Simulation summary

harmonic transition-state theory on r2SCAN+rVV10//rev-vdW-DF2 gives SiHF(a) → SiH(a) + F(a) on the Mo(111) facet (remark: the same calculation in rev-vdW-DF2 missed its lab check on barriers) a log10 of the forward rate constant in s⁻¹ (200 °C) of 10.3, a log10 of the forward rate constant in s⁻¹ (300 °C) of 10.7, a log10 of the forward rate constant in s⁻¹ (400 °C) of 11.1 and a log10 of the backward rate constant in s⁻¹ (300 °C, per site at unit coverages) of 7.4. harmonic transition-state theory on RPBE//rev-vdW-DF2 gives the reaction CH2CHCH2* + O* → CH2CHCH* + OH* on the Ir(111) surface (remark: a lower path, on which other bonds change too, may exist) a log10 of the forward rate constant in s⁻¹ (200 °C, per site at unit coverages) of -1.0, a log10 of the forward rate constant in s⁻¹ (300 °C, per site at unit coverages) of 1.3, a log10 of the forward rate constant in s⁻¹ (400 °C, per site at unit coverages) of 3.0 and a log10 of the backward rate constant in s⁻¹ (300 °C, per site at unit coverages) of 3.2.